First-principles data

## AlN (wurtzite), Li content 12.5% and Ta content 12.5% of cation sites, fully relaxed, single Al36Li6Ta6N48 SQS
r2SCAN+rVV10 results
remark: the gap is narrow, which makes responses unsure
effective polar phonon frequency (⊥ c): 565 cm⁻¹
effective polar phonon frequency along c: 406 cm⁻¹

## GaP (F-43m), Frank partial bounding an intrinsic stacking fault, partial with b = 1/3⟨111⟩ bounding a (111) stacking fault, ξ ∥ ⟨110⟩, lowest-energy core of those found, dipole supercell with cores 17 Å apart
dielectric-dependent r2SCAN hybrid on r2SCAN geometries results
remark: not checked against measurements; a split core, whose energy depends on the cell
average line energy of the Ga- and P-terminated dislocation cores, sum of core, elastic strain and fault terms: 1.067 eV/Å

## GaN in the P63mc structure containing 9.2×10²⁰ tellurium impurities per cubic centimeter on 2.08% of the nitrogen lattice positions, periodically repeated neutral dopants, lattice constants fixed at the undoped r2SCAN values, no SOC
r2SCAN results
remark: the same calculation in HSE06 missed its lab check
Fermi level position with respect to the valence band edge (EF − Ev): 3.346 eV
blue shift of the absorption edge: 1.177 eV
electron Drude effective mass: 0.431 m_e
bare plasma frequency ωp: 1.71 eV

## Pb(NH2OH)2(H2O)4²⁺ (aq), octahedral, singlet, ligand bound by 1 O on N and 1 amine N, protonated at O on N and amine N; ligand, in any protonation state: hydroxylamine
ωB97M-V/SMD//B3LYP-D4 with 12 explicit outer waters results
Σq_IAO(outer H2O): 0.26 e